Calculations on F on O's site next to interstitial H in HfSiO4 [I41/amd] (charge 0, C1 symmetry, local vibrational mode: the 3rd highest of 4, mostly of atoms other than the defect's H and F, in a phonon gap) with HSE06 at r2SCAN's lattice (remark: its lab check passed, but had no case like this) yield a harmonic wavenumber (96-site cell, one k-point) of 854 cm-1.
Calculations on single Al atom on freestanding 1T-PtS2 monolayer with two S vacancies at nearest sites on opposite faces with r2SCAN+rVV10 (remark: not checked against measurements; the empty opening is metastable; leaving the opening costs more; a lower state that displaces an atom of the sheet isn't counted) yield a barrier to pass through the sheet from its deepest site of 1.39 eV.
Calculations on Zn(Me-amd) adsorbed on Co(0001) (Me-amd: N,N'-dimethylacetamidinate) with optB88-vdW//rev-vdW-DF2 (remark: the same calculation in rev-vdW-DF2 missed its lab check; some starts fell apart, so it may be short-lived) yield a formation energy (against Zn(s), CH4(g), NH3(g) and H2(g)) of 3.15 eV.
Calculations on a Si atom (bonded to 4 Si at 2.35 Å; 7.5 Å into the Si from the interface) in a stack of pseudomorphic Ge on Si(001) with PBEsol ΔSCF on HSE06 geometries (remark: atoms' shifts narrowly missed their lab check; one small model of the interface; the frozen core made Si's shifts 12% too large in test molecules) yield a core-level Si 2p binding-energy shift (relative to the mean line inside the Si) of 0.00 eV, an initial-state part of the Si 2p shift (relative to the mean line inside the Si) of 0.00 eV and a final-state (screening) part of the Si 2p shift (relative to the mean line inside the Si) of 0.00 eV.
Calculations on an O atom (neighbours In at 2.07 Å (which has 5 O), Zn at 2.12 Å (4 O), In at 2.21 Å (6 O), In at 2.55 Å (5 O); 2.93 Å from the defect) at an O vacancy (charge +2; the missing O was bonded to 3 In; nearest metals In at 1.9 Å, In at 2.1 Å, In at 2.6 Å, Zn at 2.9 Å and Zn at 3.3 Å) in amorphous In-Zn oxide (In:Zn = 1:1) (1 eV broadening, energy scale calibrated to ZnO's measured peak) with LAK with a full core hole on r2SCAN geometries (remark: such values missed their lab check; a learned potential made the glass) yield an onset of the O K-edge absorption (where the cross-section reaches 0.25 Mb) of 530.94 eV, a centroid of the O K-edge absorption (over 528 to 548 eV) of 537.83 eV, a peak energy of the O K-edge absorption (1st of 2 peaks) of 533.9 eV and a peak energy of the O K-edge absorption (2nd of 2 peaks) of 536.6 eV.
Calculations on a free-standing (112) slab of tetragonal (P42/nmc) HfO2 with 8 cation layers (hkl in the 3.6 × 3.6 × 5.2 Å cell setting, 1 HCl/36 Å² adsorbed on each face) with LDA on r2SCAN+rVV10 geometries (remark: not checked against measurements) yield an energy of the crystal that it was cut from relative to the bulk monoclinic (P21/c) phase of 114.6 meV per cation.
Calculations on polar orthorhombic (Pca21) ZrO2 ((001) film at +3% biaxial strain, uniform polarization reversal with oxygen crossing the cation planes, through Pbcm) with DFT-PBEsol (remark: not checked against measurements) yield a switching barrier of 145.4 meV per formula unit and a spontaneous polarization (half the charge switched along c) of 72.3 μC/cm².
With optB88-vdW//rev-vdW-DF2, we obtain for cyclo[CH2CH2CH2CH2CH2]* → cyclo[CH2CH2CH2CH2CH]* + H* on Ir(211) (remark: not checked against measurements) a reaction energy (each species adsorbed separately) of -0.53 eV.
With scalar-relativistic r2SCAN, we obtain for the isolated neutral F–Ir diatomic system (lowest electronic state found, relative to the separated-atom limit) (remark: not checked against measurements) an interaction energy (0.5 Å apart) of 1022.2 eV, an interaction energy (0.6 Å apart) of 550.6 eV and an interaction energy (0.7 Å apart) of 305.4 eV.
With PBE0-D3(BJ), we obtain for the gas-phase reaction BH2(vinyl) → BH3 + C2H2 (remark: not checked against measurements) a reaction enthalpy at 298 K of 230.2 kJ/mol and a reaction entropy at 298 K and 1 bar of 123 J/(mol K).
Calculations on the reaction Mo(CO)6 → Mo(CO)5* + CO at a full inhibitor layer of benzotriazole (bound by benzotriazole + OH* → C6H4N3* + H2O; 3.6 per nm²), less one molecule per cell, on amorphous Al2O3 with 7.2 OH per nm² (1.11 nm² cell) with optB88-vdW//r2SCAN+rVV10 (remark: not checked against measurements; one patch of a glass that a learned potential made; the slab has a lower form) yield a transition-state energy (relative to the separated reactants) of 0.46 eV, an activation barrier (from the adsorbed state) of 1.48 eV, a reaction energy (from the separated reactants to the adsorbed products) of 0.48 eV and a reaction energy (from the separated reactants to the separated products) of 0.52 eV.
Calculations on tetragonal ZrO2 (P42/nmc) whose cation sites are 12.5% Y and 6.25% Ce and whose O sites are 3.12% vacant for charge compensation (cell and ions relaxed to zero stress, single Zr26Y4Ce2O62 SQS cell) with DFT-PBEsol (remark: the same calculation in r2SCAN+rVV10 missed its lab check; the polar phase is strongly distorted) yield an energy relative to the polar Pca21 phase of -34.8 meV per formula unit.